Computed values

DFT-PBEsol predicts that NbCrMnGaC2 (P-6m2) has a maximum on-site magnetic moment of 1.32 μ_B, a saturation magnetization of 0.00 T, a spin polarization ratio at the Fermi energy (absolute value) of 0.00 % and a lowest energy among non-FM spin configurations, referenced to FM of -19 meV per magnetic atom.

r2SCAN+rVV10 gives Ni2OH2 (#35) (remark: the magnetic order is undecided) a maximum on-site magnetic moment of 1.04 μ_B, a saturation magnetization of 0.44 T, a spin polarization ratio at the Fermi energy (absolute value) of 74 % and a lowest energy among non-FM spin configurations, referenced to FM of 0.0 meV per magnetic atom.

r2SCAN+U predicts that Ga3TiO6 (#2) has a maximum on-site magnetic moment of 0.69 μ_B, a saturation magnetization of 0.00 T and a lowest energy among non-FM spin configurations, referenced to FM of -4 meV per magnetic atom.

HSE06+D3 gives Mn(O2)(OH)2·4H2O (#15) a maximum on-site magnetic moment of 2.53 μ_B, a saturation magnetization of 0.00 T and a lowest energy among non-FM spin configurations, referenced to FM of -60 meV per magnetic atom.

r2SCAN+U predicts that CuCdO2 (#13) has a maximum on-site magnetic moment of 0.65 μ_B, a saturation magnetization of 0.03 T, a spin polarization ratio at the Fermi energy (absolute value) of 46 % and a lowest energy among non-FM spin configurations, referenced to FM of -44 meV per magnetic atom.

r2SCAN+U predicts that Mo19O48 (#3) (remark: the magnetic order is undecided) has a maximum on-site magnetic moment of 1.61 μ_B, a saturation magnetization of 0.02 T and a lowest energy among non-FM spin configurations, referenced to FM of -16 meV per magnetic atom.

r2SCAN+rVV10 gives Nb2Fe3Ge (#194) a maximum on-site magnetic moment of 2.40 μ_B, a saturation magnetization of 0.00 T, a spin polarization ratio at the Fermi energy (absolute value) of 0.00 % and a lowest energy among non-FM spin configurations, referenced to FM of -22 meV per magnetic atom.

DFT-r2SCAN gives Ba3Fe2Sc2Ge2O5 (I4/mmm) a maximum on-site magnetic moment of 2.93 μ_B, a saturation magnetization of 0.00 T, a spin polarization ratio at the Fermi energy (absolute value) of 0.00 % and a lowest energy among non-FM spin configurations, referenced to FM of -163 meV per magnetic atom.

DFT-r2SCAN gives La2MnIrN4 (#123) a maximum on-site magnetic moment of 2.90 μ_B, a saturation magnetization of 0.00 T, a spin polarization ratio at the Fermi energy (absolute value) of 0.00 % and a lowest energy among non-FM spin configurations, referenced to FM of -209 meV per magnetic atom.

DFT-r2SCAN gives Ni2PdCu (#123) a maximum on-site magnetic moment of 0.75 μ_B, a saturation magnetization of 0.39 T, a spin polarization ratio at the Fermi energy (absolute value) of 60 % and a lowest energy among non-FM spin configurations, referenced to FM of 43 meV per magnetic atom.

r2SCAN+U predicts that Mn2MoO6 (#2) has a maximum on-site magnetic moment of 3.31 μ_B, a saturation magnetization of 0.00 T and a lowest energy among non-FM spin configurations, referenced to FM of -28 meV per magnetic atom.

DFT-r2SCAN gives WFe3P2 (Pmn21) a maximum on-site magnetic moment of 2.78 μ_B, a saturation magnetization of 0.00 T, a spin polarization ratio at the Fermi energy (absolute value) of 0.00 % and a lowest energy among non-FM spin configurations, referenced to FM of -12 meV per magnetic atom.

r2SCAN+rVV10 predicts that Bi2WTe5 (P3) (remark: the magnetic order is undecided) has a maximum on-site magnetic moment of 0.22 μ_B, a saturation magnetization of 0.00 T, a spin polarization ratio at the Fermi energy (absolute value) of 3 % and a lowest energy among non-FM spin configurations, referenced to FM of 0.0 meV per magnetic atom.

r2SCAN+U predicts that AlVBO5 (#14) (remark: the magnetic order is undecided) has a maximum on-site magnetic moment of 0.80 μ_B, a saturation magnetization of 0.16 T and a lowest energy among non-FM spin configurations, referenced to FM of 0.0 meV per magnetic atom.

DFT-PBEsol predicts that Zr12MnAu3 (#202) has a maximum on-site magnetic moment of 2.73 μ_B, a saturation magnetization of 0.00 T, a spin polarization ratio at the Fermi energy (absolute value) of 0.00 % and a lowest energy among non-FM spin configurations, referenced to FM of -12 meV per magnetic atom.

DFT-r2SCAN predicts that Nb5Fe3 (I4/mcm) has a maximum on-site magnetic moment of 2.33 μ_B, a saturation magnetization of 0.12 T, a spin polarization ratio at the Fermi energy (absolute value) of 18 % and a lowest energy among non-FM spin configurations, referenced to FM of -89.9 meV per magnetic atom.

DFT-r2SCAN gives MnCo3Ni3B3 (#186) a maximum on-site magnetic moment of 3.13 μ_B, a saturation magnetization of 1.00 T, a spin polarization ratio at the Fermi energy (absolute value) of 47 % and a lowest energy among non-FM spin configurations, referenced to FM of 37.7 meV per magnetic atom.

DFT-r2SCAN predicts that SrZrSi (#129) has a maximum on-site magnetic moment of 0.16 μ_B, a saturation magnetization of 0.00 T, a spin polarization ratio at the Fermi energy (absolute value) of 0.00 % and a lowest energy among non-FM spin configurations, referenced to FM of -36 meV per magnetic atom.

DFT-r2SCAN gives Mn2Ir (#2) a maximum on-site magnetic moment of 3.65 μ_B, a saturation magnetization of 0.00 T, a spin polarization ratio at the Fermi energy (absolute value) of 0.00 % and a lowest energy among non-FM spin configurations, referenced to FM of -282.8 meV per magnetic atom.

r2SCAN+rVV10 gives CuFeVSe4 (#74) a maximum on-site magnetic moment of 2.65 μ_B, a saturation magnetization of 0.35 T, a spin polarization ratio at the Fermi energy (absolute value) of 78 % and a lowest energy among non-FM spin configurations, referenced to FM of 10 meV per magnetic atom.

r2SCAN+U+rVV10 predicts that CuHgO2 (#12) has a maximum on-site magnetic moment of 0.65 μ_B, a saturation magnetization of 0.00 T and a lowest energy among non-FM spin configurations, referenced to FM of -11 meV per magnetic atom.

r2SCAN+U gives CrO(PO4) (#62) a maximum on-site magnetic moment of 0.83 μ_B, a saturation magnetization of 0.00 T and a lowest energy among non-FM spin configurations, referenced to FM of -6 meV per magnetic atom.

r2SCAN+U+rVV10 gives CdI2-type cobalt(IV) oxide a maximum on-site magnetic moment of 1.04 μ_B, a saturation magnetization of 0.00 T and a lowest energy among non-FM spin configurations, referenced to FM of -20.1 meV per magnetic atom.

r2SCAN+U predicts that trinickel bis(orthophosphate) (#64) (remark: the magnetic order is undecided) has a maximum on-site magnetic moment of 1.72 μ_B, a saturation magnetization of 0.19 T and a lowest energy among non-FM spin configurations, referenced to FM of -3 meV per magnetic atom.

DFT-r2SCAN gives EuPtTiTe5 (#2) (remark: the magnetic order is undecided) a maximum on-site magnetic moment of 6.85 μ_B, a saturation magnetization of 0.32 T and a lowest energy among non-FM spin configurations, referenced to FM of 1 meV per magnetic atom.

DFT-r2SCAN gives CoZn2Si (#4) (remark: the magnetic order is undecided) a maximum on-site magnetic moment of 0.55 μ_B, a saturation magnetization of 0.09 T, a spin polarization ratio at the Fermi energy (absolute value) of 1 % and a lowest energy among non-FM spin configurations, referenced to FM of 0.4 meV per magnetic atom.

r2SCAN+U+rVV10 gives CrNbO5 (#85) a maximum on-site magnetic moment of 0.85 μ_B, a saturation magnetization of 0.13 T, a spin polarization ratio at the Fermi energy (absolute value) of 100 % and a lowest energy among non-FM spin configurations, referenced to FM of 11 meV per magnetic atom.

r2SCAN+rVV10 gives BiRuTaO7 (#4) a maximum on-site magnetic moment of 1.35 μ_B, a saturation magnetization of 0.00 T and a lowest energy among non-FM spin configurations, referenced to FM of -31 meV per magnetic atom.

r2SCAN+rVV10 predicts that CuSnOF7 (#1) has a maximum on-site magnetic moment of 1.12 μ_B, a saturation magnetization of 0.00 T, a spin polarization ratio at the Fermi energy (absolute value) of 0.00 % and a lowest energy among non-FM spin configurations, referenced to FM of -34 meV per magnetic atom.

DFT-r2SCAN gives CaFe8As24 (Pm-3) (remark: the magnetic order is undecided) a maximum on-site magnetic moment of 1.12 μ_B, a saturation magnetization of 0.00 T, a spin polarization ratio at the Fermi energy (absolute value) of 0.00 % and a lowest energy among non-FM spin configurations, referenced to FM of -4 meV per magnetic atom.

r2SCAN+rVV10 gives Li2Y2Ge2Mo9O24 (#156) (remark: the magnetic order is undecided) a maximum on-site magnetic moment of 0.13 μ_B, a saturation magnetization of 0.00 T, a spin polarization ratio at the Fermi energy (absolute value) of 97 % and a lowest energy among non-FM spin configurations, referenced to FM of 1 meV per magnetic atom.

r2SCAN+U+rVV10 gives CsFeTi2O6 (#71) a maximum on-site magnetic moment of 3.89 μ_B, a saturation magnetization of 0.00 T and a lowest energy among non-FM spin configurations, referenced to FM of -75 meV per magnetic atom.